compound	space group	case	method	lattice strain perpendicular to the (11-20) planes [%]
ferroelectric TaLiO3	-	under biaxial strain of -1.2% in the (11-20) plane	DFT-PBEsol	0.707
Ag5Pb2O6	P-31m	-0.5% biaxial strain in the (11-20) plane	DFT-PBE	0.633
alpha-GeTe	R3m	-0.8% biaxial strain in the (11-20) plane	DFT-PBEsol	0.356
rhombohedral VTiO3	No. 161	under biaxial strain of -2.4% in the (11-20) plane	DFT-PBE	1.180